DFT results

wurtzite AlN co-doped with Mg (4.17% of cation sites) and Sn (4.17% of cation sites) (fully relaxed Al44Mg2Sn2N48 supercell, one special quasi-random structure) was studied in LDA (remark: the same calculation in r2SCAN+rVV10 missed its lab check), where its in-plane optical dielectric constant (perpendicular to c) equals 4.57 and its ε_zz^∞ (z ∥ c) equals 4.80.

wurtzite Al0.67Sc0.33N with La on 16.7% of the cation sites ((0001) film at -3% biaxial strain, one quasi-random Al24Sc16La8N48 cell) was studied in LDA (remark: the same calculation in r2SCAN+rVV10 missed its lab check), where its in-plane optical dielectric constant (perpendicular to c) equals 6.46 and its ε_zz^∞ (z ∥ c) equals 6.57.

Within r²SCAN, wurtzite GaN co-doped with Be (4.17% of cation sites) and Sn (4.17% of cation sites) (fully relaxed Ga44Be2Sn2N48 supercell, one special quasi-random structure) (remark: the same calculation in r2SCAN+rVV10 missed its lab check) is found to have an in-plane optical dielectric constant (perpendicular to c) of 5.45 and an ε_zz^∞ (z ∥ c) of 5.62.

wurtzite GaN with Mg on 16.7% of the cation sites and Si on 16.7% of the cation sites (stress-free, one quasi-random Ga32Mg8Si8N48 cell) was studied in PBEsol (remark: the same calculation in r2SCAN+rVV10 missed its lab check), where its in-plane optical dielectric constant (perpendicular to c) equals 5.47 and its ε_zz^∞ (z ∥ c) equals 5.66.

Within LDA, wz-Al0.75Sc0.25N with Zr and compensating vacancies on 6.25% and 2.08% of the cation lattice sites, respectively ((0001) film, equibiaxial strain -2%, one SQS realization, cell contents Al32Sc12Zr3N48) (remark: the same calculation in r2SCAN+rVV10 missed its lab check) is found to have an in-plane optical dielectric constant (perpendicular to c) of 5.43 and an ε_zz^∞ (z ∥ c) of 5.75.

Within r2SCAN+rVV10, wurtzite Al0.75Sc0.25N co-doped with Zn (8.33% of cation sites) and Zr (8.33% of cation sites) (fully relaxed Al28Sc12Zr4Zn4N48 supercell, one special quasi-random structure) (remark: this method missed its lab check) is found to have an in-plane optical dielectric constant (perpendicular to c) of 5.28 and an ε_zz^∞ (z ∥ c) of 5.56.

Within PBEsol, wurtzite AlN with Sc on 41.7% of the cation sites, with the dopants confined to every second basal plane (stress-free, Al28Sc20N48 cell) (remark: the same calculation in r2SCAN+rVV10 missed its lab check) is found to have an in-plane optical dielectric constant (perpendicular to c) of 5.70 and an ε_zz^∞ (z ∥ c) of 5.78.

wurtzite GaN with Y on 16.7% of the cation sites ((0001) film at -1% biaxial strain, one quasi-random Ga40Y8N48 cell) was studied in LDA (remark: the same calculation in r2SCAN+rVV10 missed its lab check), where its in-plane optical dielectric constant (perpendicular to c) equals 6.07 and its ε_zz^∞ (z ∥ c) equals 6.23.

Within r²SCAN, wurtzite-type Al0.75Sc0.25N with gadolinium substituted on 4.17% of the cation sites (fully relaxed Al34Sc12Gd2N48 supercell, one special quasi-random structure) (remark: the same calculation in r2SCAN+rVV10 missed its lab check) is found to have an in-plane optical dielectric constant (perpendicular to c) of 4.94 and an ε_zz^∞ (z ∥ c) of 5.11.

wurtzite GaN with 16.7% Sc on the cation sublattice, the Sc atoms filling neighboring basal planes in turn (Ga40Sc8N48 supercell, cell shape and volume relaxed to zero stress) was studied in HSE06 (remark: the same calculation in r2SCAN+rVV10 missed its lab check), where its in-plane optical dielectric constant (perpendicular to c) equals 5.29 and its ε_zz^∞ (z ∥ c) equals 5.33.

wurtzite AlN co-doped with Li (8.33% of cation sites) and Hf (16.7% of cation sites) (fully relaxed Al36Hf8Li4N48 supercell, one special quasi-random structure) was studied in LDA (remark: the same calculation in r2SCAN+rVV10 missed its lab check), where its in-plane optical dielectric constant (perpendicular to c) equals 5.14 and its ε_zz^∞ (z ∥ c) equals 5.42.

Within r²SCAN, wurtzite Al0.67Sc0.33N with Ti on 2.08% of the cation sites and C on 2.08% of the anion sites (stress-free, one quasi-random Al31Sc16TiCN47 cell) (remark: the same calculation in r2SCAN+rVV10 missed its lab check) is found to have an in-plane optical dielectric constant (perpendicular to c) of 5.10 and an ε_zz^∞ (z ∥ c) of 5.33.

Within HSE06, wurtzite GaN co-doped with Be (12.5% of cation sites) and Sn (12.5% of cation sites) (fully relaxed Ga36Be6Sn6N48 supercell, one special quasi-random structure) (remark: the same calculation in r2SCAN+rVV10 missed its lab check) is found to have an in-plane optical dielectric constant (perpendicular to c) of 5.28 and an ε_zz^∞ (z ∥ c) of 5.47.

wurtzite-type Al0.75Sc0.25N with lanthanum substituted on 16.7% of the cation sites ((0001) film, equibiaxial strain +2%, one SQS realization, cell contents Al28Sc12La8N48) was studied in PBEsol (remark: the same calculation in r2SCAN+rVV10 missed its lab check), where its in-plane optical dielectric constant (perpendicular to c) equals 6.26 and its ε_zz^∞ (z ∥ c) equals 6.44.

wurtzite AlN with Mg on 12.5% of the cation sites and Hf on 12.5% of the cation sites, with the dopants filling adjacent basal planes in turn (stress-free, Al36Mg6Hf6N48 cell) was studied in r²SCAN (remark: the same calculation in r2SCAN+rVV10 missed its lab check), where its in-plane optical dielectric constant (perpendicular to c) equals 4.69 and its ε_zz^∞ (z ∥ c) equals 4.75.

wurtzite-type AlN with lanthanum substituted on 16.7% of the cation sites ((0001) film, equibiaxial strain -1%, one SQS realization, cell contents Al40La8N48) was studied in r2SCAN+rVV10 (remark: this method missed its lab check), where its in-plane optical dielectric constant (perpendicular to c) equals 5.13 and its ε_zz^∞ (z ∥ c) equals 5.27.

Within HSE06, wurtzite AlN with Zn on 12.5% of the cation sites and Sn on 12.5% of the cation sites (stress-free, one quasi-random Al36Zn6Sn6N48 cell) (remark: the same calculation in r2SCAN+rVV10 missed its lab check) is found to have an in-plane optical dielectric constant (perpendicular to c) of 4.59 and an ε_zz^∞ (z ∥ c) of 4.81.

wurtzite-type Al0.67Sc0.33N with gallium substituted on 8.33% of the cation sites ((0001) film, equibiaxial strain 0%, one SQS realization, cell contents Al28Sc16Ga4N48) was studied in r²SCAN (remark: the same calculation in r2SCAN+rVV10 missed its lab check), where its in-plane optical dielectric constant (perpendicular to c) equals 5.04 and its ε_zz^∞ (z ∥ c) equals 5.28.

Within r2SCAN+rVV10, wurtzite AlN co-doped with Mg (12.5% of cation sites) and Hf (12.5% of cation sites) (fully relaxed Al36Mg6Hf6N48 supercell, one special quasi-random structure) (remark: this method missed its lab check) is found to have an in-plane optical dielectric constant (perpendicular to c) of 4.62 and an ε_zz^∞ (z ∥ c) of 4.90.

Within r²SCAN, wurtzite GaN with B on 4.17% of the cation sites ((0001) film at -2% biaxial strain, one quasi-random Ga46B2N48 cell) (remark: the same calculation in r2SCAN+rVV10 missed its lab check) is found to have an in-plane optical dielectric constant (perpendicular to c) of 5.22 and an ε_zz^∞ (z ∥ c) of 5.57.

wurtzite-type GaN ((0001)-oriented film, +1% biaxial strain) was studied in r2SCAN+rVV10 (remark: this method missed its lab check), where its in-plane optical dielectric constant (perpendicular to c) equals 5.47 and its ε_zz^∞ (z ∥ c) equals 5.55.

wurtzite AlN co-doped with Ca (8.33% of cation sites) and Ta (4.17% of cation sites) (fully relaxed Al42Ca4Ta2N48 supercell, one special quasi-random structure) was studied in HSE06 (remark: the same calculation in r2SCAN+rVV10 missed its lab check), where its in-plane optical dielectric constant (perpendicular to c) equals 4.37 and its ε_zz^∞ (z ∥ c) equals 4.56.

wurtzite ZnO co-doped with Na (8.33% of cation sites) and Y (8.33% of cation sites) (fully relaxed Zn40Na4Y4O48 supercell, one special quasi-random structure) was studied in HSE06 (remark: the same calculation in r2SCAN+rVV10 missed its lab check), where its in-plane optical dielectric constant (perpendicular to c) equals 3.60 and its ε_zz^∞ (z ∥ c) equals 3.64.

Within HSE06, wurtzite GaN with Zn on 12.5% of the cation sites and Zr on 12.5% of the cation sites (stress-free, one quasi-random Ga36Zn6Zr6N48 cell) (remark: the same calculation in r2SCAN+rVV10 missed its lab check) is found to have an in-plane optical dielectric constant (perpendicular to c) of 5.49 and an ε_zz^∞ (z ∥ c) of 5.68.

Within PBEsol, wurtzite GaN co-doped with Sr (16.7% of cation sites) and Ge (16.7% of cation sites) (fully relaxed Ga32Sr8Ge8N48 supercell, one special quasi-random structure) (remark: the same calculation in r2SCAN+rVV10 missed its lab check) is found to have an in-plane optical dielectric constant (perpendicular to c) of 6.61 and an ε_zz^∞ (z ∥ c) of 6.72.

Within r2SCAN+rVV10, wz-Zn0.67Mg0.33O with Y and compensating vacancies on 8.33% and 4.17% of the cation lattice sites, respectively (fully relaxed Zn26Mg16Y4O48 supercell, one special quasi-random structure) (remark: this method missed its lab check) is found to have an in-plane optical dielectric constant (perpendicular to c) of 3.61 and an ε_zz^∞ (z ∥ c) of 3.69.

wurtzite Al0.75Sc0.25N with Zn on 18.8% of the cation sites and compensating vacancies on 6.25% of the N sites (stress-free, one quasi-random Al27Sc12Zn9N45 cell) was studied in PBEsol (remark: the same calculation in r2SCAN+rVV10 missed its lab check), where its in-plane optical dielectric constant (perpendicular to c) equals 5.53 and its ε_zz^∞ (z ∥ c) equals 5.96.

wurtzite AlN co-doped with Sr (4.17% of cation sites) and Si (4.17% of cation sites) (fully relaxed Al44Sr2Si2N48 supercell, one special quasi-random structure) was studied in PBEsol (remark: the same calculation in r2SCAN+rVV10 missed its lab check), where its in-plane optical dielectric constant (perpendicular to c) equals 4.70 and its ε_zz^∞ (z ∥ c) equals 4.89.

Within HSE06, wz-Al0.83Sc0.17N with O impurities on 12.5% of anion lattice sites, compensated by vacancies on 4.17% of cation lattice sites (fully relaxed Al38Sc8N42O6 supercell, one special quasi-random structure) (remark: the same calculation in r2SCAN+rVV10 missed its lab check) is found to have an in-plane optical dielectric constant (perpendicular to c) of 4.21 and an ε_zz^∞ (z ∥ c) of 4.41.

wurtzite GaN with Zn on 12.5% of the cation sites and compensating vacancies on 4.17% of the N sites (stress-free, one quasi-random Ga42Zn6N46 cell) was studied in HSE06 (remark: the same calculation in r2SCAN+rVV10 missed its lab check), where its in-plane optical dielectric constant (perpendicular to c) equals 5.19 and its ε_zz^∞ (z ∥ c) equals 5.32.

Within PBEsol, charge-compensated wurtzite Ga0.75Sc0.25N with 4.17% of the cation sites and 4.17% of the N sites vacant (fully relaxed Ga34Sc12N46 supercell, one special quasi-random structure) (remark: the same calculation in r2SCAN+rVV10 missed its lab check) is found to have an in-plane optical dielectric constant (perpendicular to c) of 6.34 and an ε_zz^∞ (z ∥ c) of 6.41.

wurtzite GaN with Zn on 8.33% of the cation sites and Ti on 8.33% of the cation sites ((0001) film at -2% biaxial strain, one quasi-random Ga40Zn4Ti4N48 cell) was studied in PBEsol (remark: the same calculation in r2SCAN+rVV10 missed its lab check), where its in-plane optical dielectric constant (perpendicular to c) equals 6.16 and its ε_zz^∞ (z ∥ c) equals 6.67.